Calculations on Na₃AuTe₂ (R-3c) (gap: own, wavelength: 589, thickness: 500) with r2SCAN+rVV10 with independent particles and r2SCAN+rVV10's gap, where absorption reaches 1 per μm (remark: by direct transitions alone, 0.35 eV above the indirect gap) yield an absorption onset (α = 1 μm⁻¹) of 2.71 eV.

With r2SCAN+rVV10 with independent particles and r2SCAN+rVV10's gap, where absorption reaches 1 per μm, we obtain for K4ZnAs2 (R-3m) (remark: by direct transitions alone, 0.74 eV above the indirect gap) an absorption onset (α = 1 μm⁻¹) of 1.85 eV.

With r2SCAN+rVV10 with independent particles and HSE06's gap, where absorption reaches 1 per μm, we obtain for Cs₂Te₃ (Cmc2₁) (remark: by direct transitions alone, 0.10 eV above the indirect gap) an absorption onset (α = 1 μm⁻¹) of 1.27 eV.

Calculations on BaSn₂S₅ (Pccn) with r2SCAN+rVV10 with independent particles and HSE06's gap, where absorption reaches 1 per μm (remark: by direct transitions alone, 0.25 eV above the indirect gap) yield an absorption onset (α = 1 μm⁻¹) of 2.76 eV.

Calculations on InGa2Al2Sb5 (R3m) with r2SCAN+rVV10 with independent particles and r2SCAN+rVV10's gap, where absorption reaches 1 per μm yield an absorption onset (α = 1 μm⁻¹) of 0.90 eV.

With r2SCAN with independent particles and HSE06's gap, where absorption reaches 1 per μm, we obtain for wurtzite BP (remark: by direct transitions alone, 2.13 eV above the indirect gap) an absorption onset (α = 1 μm⁻¹) of 3.84 eV.

Calculations on GeS (C2/m) with r2SCAN+rVV10 with independent particles and HSE06's gap, where absorption reaches 1 per μm (remark: by direct transitions alone, 0.65 eV above the indirect gap) yield an absorption onset (α = 1 μm⁻¹) of 2.12 eV.

Calculations on ScCl₂F (Immm) with r2SCAN+rVV10 with independent particles and HSE06's gap, where absorption reaches 1 per μm (remark: by direct transitions alone, 0.23 eV above the indirect gap) yield an absorption onset (α = 1 μm⁻¹) of 5.24 eV.

Calculations on Tl₂TiF₆ (P-3m1) (gap: HSE06, wavelength: 225, thickness: 500) with r2SCAN+rVV10 with independent particles and HSE06's gap, where absorption reaches 1 per μm (remark: by direct transitions alone, 0.13 eV above the indirect gap) yield an absorption onset (α = 1 μm⁻¹) of 5.02 eV.

Calculations on Na₄P₂Se₆ (Cmce) with r2SCAN+rVV10 with independent particles and HSE06's gap, where absorption reaches 1 per μm (remark: by direct transitions alone, 0.20 eV above the indirect gap) yield an absorption onset (α = 1 μm⁻¹) of 3.12 eV.

With r2SCAN with independent particles and HSE06's gap, where absorption reaches 1 per μm, we obtain for LiInHfBr6 (R3) (gap: HSE06, wavelength: 589, thickness: 500) (remark: by direct transitions alone, 0.14 eV above the indirect gap) an absorption onset (α = 1 μm⁻¹) of 3.48 eV.

Calculations on BaSnTeS (P4/nmm) with r2SCAN+rVV10 with independent particles and HSE06's gap, where absorption reaches 1 per μm yield an absorption onset (α = 1 μm⁻¹) of 0.98 eV.

Calculations on SrCd₂O₃ (R3m) with r2SCAN with independent particles and r2SCAN's gap, where absorption reaches 1 per μm yield an absorption onset (α = 1 μm⁻¹) of 1.10 eV.

Calculations on K₁₆Si₇O₁₂ (P-43n) with r2SCAN with independent particles and HSE06's gap, where absorption reaches 1 per μm yield an absorption onset (α = 1 μm⁻¹) of 3.59 eV.

Calculations on K2Pd3Te4 (R-3m) (gap: HSE06, wavelength: 589, thickness: 500) with r2SCAN+rVV10 with independent particles and HSE06's gap, where absorption reaches 1 per μm (remark: by direct transitions alone, 0.68 eV above the indirect gap) yield an absorption onset (α = 1 μm⁻¹) of 1.48 eV.

With r2SCAN+rVV10 with independent particles and HSE06's gap, where absorption reaches 1 per μm, we obtain for K₂AuAs (Cmcm) (gap: HSE06, wavelength: 589, thickness: 500) (remark: 0.51 eV above the gap) an absorption onset (α = 1 μm⁻¹) of 2.04 eV.